Simulation summary

Crystal	System	Method	Remark	Result
rutile TiO2 with 1 Mg for Ti and 2 Sb for Ti in 8 formula units	lowest arrangement found, stress-free, space group Imm2, the ideal rutile cell's axes a ≤ b	PBEsol on r2SCAN+rVV10 geometries	not checked against measurements	mean Born dynamical charge of magnesium in the a direction 2.35 e; mean magnesium dynamical effective charge along the b axis 2.35 e; mean magnesium Born dynamical charge along c 2.67 e; mean Born dynamical charge of oxygen in the a direction -2.57 e; mean oxygen dynamical effective charge along the b axis -2.57 e; mean oxygen Born dynamical charge along c -2.85 e
B1 MgO	I4/mmm film in (001) orientation, strained -1% along both in-plane directions, a ≤ b in the pseudocubic basis	PBEsol on r2SCAN+rVV10 geometries	not checked against measurements	mean Born dynamical charge of magnesium in the a direction 1.95 e; mean magnesium dynamical effective charge along the b axis 1.95 e; mean magnesium Born dynamical charge along c 1.97 e; mean Born dynamical charge of oxygen in the a direction -1.95 e; mean oxygen dynamical effective charge along the b axis -1.95 e; mean oxygen Born dynamical charge along c -1.97 e
perovskite-type SrTiO3 with 1 Mg on the Ti sublattice and 1 vacancy on the O sublattice per 8 formula units	lowest-energy configuration found, zero stress, space group P1, pseudocubic axes with a ≤ b ≤ c	PBEsol on r2SCAN+rVV10 geometries	not checked against measurements; its symmetry isn't settled	mean Born dynamical charge of magnesium in the a direction 1.91 e; mean magnesium dynamical effective charge along the b axis 2.79 e; mean magnesium Born dynamical charge along c 2.79 e; mean Born dynamical charge of oxygen in the a direction -2.98 e; mean oxygen dynamical effective charge along the b axis -3.01 e; mean oxygen Born dynamical charge along c -3.02 e
perovskite-type SrTiO3 with 1 Mg on the Ti sublattice and 1 vacancy on the O sublattice per 4 formula units	most stable configuration found, stress-free, Pm symmetry, pseudocubic setting (a ≤ b ≤ c)	PBEsol on r2SCAN+rVV10 geometries	not checked against measurements	mean Born dynamical charge of magnesium in the a direction 2.65 e; mean magnesium dynamical effective charge along the b axis 2.76 e; mean magnesium Born dynamical charge along c 2.01 e; mean Born dynamical charge of oxygen in the a direction -2.80 e; mean oxygen dynamical effective charge along the b axis -2.77 e; mean oxygen Born dynamical charge along c -2.65 e
Mg-substituted rutile TiO2 (8-f.u. supercell, 1 Mg_Ti, 1 oxygen vacancy)	lowest-energy configuration found, relaxed to zero stress, space group Cm, parent rutile axes with a ≤ b	PBEsol on r2SCAN+rVV10 geometries	not checked against measurements	mean Born dynamical charge of magnesium in the a direction 2.36 e; mean magnesium dynamical effective charge along the b axis 2.36 e; mean magnesium Born dynamical charge along c 2.37 e; mean Born dynamical charge of titanium in the a direction 5.50 e; mean titanium dynamical effective charge along the b axis 5.50 e; mean titanium Born dynamical charge along c 6.42 e
rock-salt MgO with 1 Be for Mg in 16 formula units	(111) film clamped to the lattice of VN, space group Cm, pseudocubic axes a ≤ b ≤ c	PBEsol on r2SCAN+rVV10 geometries	not checked against measurements	mean Born dynamical charge of magnesium in the a direction 1.95 e; mean magnesium dynamical effective charge along the b axis 1.95 e; mean magnesium Born dynamical charge along c 1.95 e; mean Born dynamical charge of beryllium in the a direction 2.06 e; mean beryllium dynamical effective charge along the b axis 2.06 e; mean beryllium Born dynamical charge along c 2.05 e
(110)-stacked superlattice of MgO and BeO, both in the sodium chloride structure	alternating 2 and 2 cation layers, zero stress, space group P1, pseudocubic axes with a ≤ b	PBEsol on r2SCAN+rVV10 geometries	not checked against measurements; the rock-salt cell is probably only metastable	mean Born dynamical charge of magnesium in the a direction 2.01 e; mean magnesium dynamical effective charge along the b axis 2.01 e; mean magnesium Born dynamical charge along c 2.04 e; mean Born dynamical charge of beryllium in the a direction 1.82 e; mean beryllium dynamical effective charge along the b axis 1.80 e; mean beryllium Born dynamical charge along c 1.67 e